{"compound": "pseudomorphic Si0.5Ge0.5 on Si(001)", "system": "Si atom (bonded to 2 Si at 2.36 Å and 1 Ge at 2.47 Å; 2.1 Å from the defect's centre; 0.7 Å into the Si from the interface) at a Ge vacancy (charge -1; spin moment 1 μB; 0.7 Å into the Si0.5Ge0.5 from the interface) in a stack", "method": "HSE06", "remark": "one small model of the interface; includes a wider rearrangement of the stack; atoms move off their sites", "ground-state IAO charge of Si [e]": -0.12}
{"compound": "layer of SiO2 on top of Si3N4", "system": "Si atom (bonded to 4 N at 1.70 to 1.90 Å; 5.1 Å from the defect's centre; 2.4 Å into the amorphous Si3N4 from the interface) at a Si dangling bond (backed by three N) with Al in place of the Si (charge -1; spin moment 1 μB; 2.1 Å into the amorphous Si3N4 from the interface) in a stack", "method": "HSE06", "remark": "one small model of the interface", "ground-state IAO charge of Si [e]": 1.48}